{"compound": "GeH(GeH3)F-GeH3 + HF reaction in water (Ge-Ge cleavage, Ge cluster model)", "system": "microsolvated by 3 extra waters, 1 mol/L etchant, associative route", "method": "ωB97M-V/C-PCM//B3LYP-D4", "remark": "this method missed its lab check", "G(reactant complex) − G(separated reactants) at 25 °C [kJ mol⁻¹]": 39.2, "relative free energy ΔG of the adduct IM1 at 25 °C (separated reactants taken as zero) [kJ mol⁻¹]": 55.8, "ΔG of the second intermediate vs. separated reactants (bond broken, new group bound to the center, 25 °C) [kJ mol⁻¹]": 165.9, "free energy of the product complex with respect to the isolated reactants at 25 °C [kJ mol⁻¹]": 16.2}
{"compound": "gaseous W(CO)(NO)⁺", "system": "triplet, cation of: carbonyl(nitrosyl)tungsten", "method": "ωB97X-D3(BJ)", "remark": "a ground state's spin is unsure", "stockholder (Hirshfeld) charge on W [e]": 0.81, "Hirshfeld charge on the CO ligand [e]": 0.19, "Hirshfeld charge on the nitrosyl ligand [e]": 0.01, "Hirshfeld spin population on the W atom": 2.21, "Hirshfeld spin population on the carbonyl ligand": 0.21, "Hirshfeld spin population on the nitrosyl ligand": -0.43}